First-principles data

[r2SCAN] Cu3TeSe (Pmm2), (3+3) SL: D(E) averaged from about 0.4 eV below to about 0.4 eV above E_F = 0.408 states/eV per atom
[LDA] ordered Ta0.5Nb0.5C (P-6m2): D(E) averaged from about 0.4 eV below to about 0.4 eV above E_F = 0.763 states/eV per atom